Crystal; Case; Method; Remark; Oxygen-17 quadrupolar coupling C_Q [MHz]
amorphous InGaZnO4; O atom (bonded to 2 Ga and 1 Zn at 1.82 to 2.00 Å), defect-free, quenched sample 2; HSE06 on r²SCAN geometries; "such values missed their lab check; a learned potential made the glass"; 4.41